Simulation summary

BiIn$_2$LuTe$_4$ in P2/m by DFT-PBEsol (remark: doubtful: differences from other cells or methods may come from unequal k-meshes, smearings or other settings) => G$_{VRH}$ 20.29 GPa, E$_{VRH}$ 51.17 GPa
Co$_7$Rh$_2$Ru$_3$ in P3m1 by PET-OMat-S (machine-learned potential) => G$_{VRH}$ 112.6 GPa, E$_{VRH}$ 281.9 GPa, C$_{11}$ 357.1 GPa, C$_{12}$ 116.9 GPa, C$_{13}$ 98.89 GPa, C$_{33}$ 361.6 GPa
SnCu$_2$O$_4$ in C2/m by MACE-MPA-0 (machine-learned potential) => G$_{VRH}$ 32.95 GPa, E$_{VRH}$ 87.59 GPa, Poisson's ratio (Voigt–Reuss–Hill average) 0.329, polycrystalline longitudinal sound velocity 4.654 km s⁻¹, isotropic aggregate V$_S$ 2.348 km s⁻¹, Debye temperature Θ$_D$ from the average sound velocity 339.6 K
NaRb$_2$P in P6$_3$/mmc by DFT-PBEsol => G$_{VRH}$ 9.39 GPa, E$_{VRH}$ 23.51 GPa, C$_{11}$ 32.32 GPa, C$_{12}$ 12.17 GPa, C$_{13}$ 9.91 GPa
AuK$_5$As$_2$ in R$\bar{3}$m by DFT-PBEsol => G$_{VRH}$ 8.14 GPa, E$_{VRH}$ 21.50 GPa, C$_{11}$ 35.89 GPa, C$_{12}$ 17.37 GPa, C$_{13}$ 5.74 GPa
TlNa$_2$PS$_4$ in I$\bar{4}$2m by SevenNet-l3i5 (machine-learned potential) (remark: doubtful: the cell is unstable against strain in DFT) => G$_{VRH}$ 4.78 GPa, E$_{VRH}$ 13.41 GPa, C$_{11}$ 40.70 GPa, C$_{12}$ 14.42 GPa, C$_{13}$ 16.81 GPa, C$_{33}$ 30.30 GPa
Bi$_2$Ag$_3$Na$_3$ in R$\bar{3}$m by DFT-PBEsol => G$_{VRH}$ 12.97 GPa, E$_{VRH}$ 33.66 GPa, C$_{11}$ 55.21 GPa, C$_{12}$ 21.05 GPa, C$_{13}$ 13.81 GPa, C$_{33}$ 44.62 GPa
BaKAs in F$\bar{4}$3m, lattice fixed to that of KBaSb by DFT-r2SCAN => G$_{VRH}$ 8.26 GPa, E$_{VRH}$ 19.92 GPa, C$_{11}$ 31.91 GPa, C$_{12}$ 0.99 GPa, C$_{44}$ 5.28 GPa
Ca2ZnGe in Fm-3m by PET-OMat-S (machine-learned potential) => G$_{VRH}$ 29.85 GPa, E$_{VRH}$ 70.60 GPa, C$_{11}$ 71.37 GPa, C$_{12}$ 19.91 GPa, C$_{44}$ 32.97 GPa, Poisson's ratio (Voigt–Reuss–Hill average) 0.182
GaCo$_6$Cu$_5$ in Cmmm by MACE-MPA-0 (machine-learned potential) => G$_{VRH}$ 67.95 GPa, E$_{VRH}$ 178.4 GPa, Poisson's ratio (Voigt–Reuss–Hill average) 0.313, polycrystalline longitudinal sound velocity 5.301 km s⁻¹, isotropic aggregate V$_S$ 2.767 km s⁻¹, Debye temperature Θ$_D$ from the average sound velocity 407.7 K
ZrNiO$_3$ in R$\bar{3}$ by MACE-MPA-0 (machine-learned potential) => G$_{VRH}$ 68.89 GPa, E$_{VRH}$ 179.4 GPa, C$_{11}$ 265.7 GPa, C$_{12}$ 136.4 GPa, C$_{13}$ 89.21 GPa, C$_{33}$ 217.2 GPa
FeCo3Ag in Cmcm by EAM (force field) => G$_{VRH}$ 43.66 GPa, E$_{VRH}$ 119.2 GPa, Poisson's ratio (Voigt–Reuss–Hill average) 0.365, polycrystalline longitudinal sound velocity 4.794 km s⁻¹, isotropic aggregate V$_S$ 2.213 km s⁻¹, Debye temperature Θ$_D$ from the average sound velocity 318.2 K